First-principles data

[r²SCAN] monoclinic YScSi2O7 [#5], under uniaxial strain of +2% in the [100] direction: mean electronic relative permittivity = 3.233, long-wavelength refractive index (mean over directions) = 1.798